With SCAN+rVV10, we obtain for TaV3Ir2Co4 [Amm2, orthorhombic] (remark: doubtful: it includes the strain energy of another functional's geometry) an energy of mixing ΔE_mix (reference states: Ta2IrCo2 and V2IrCo2, both in space group P4/mbm) of 22.52 meV per atom.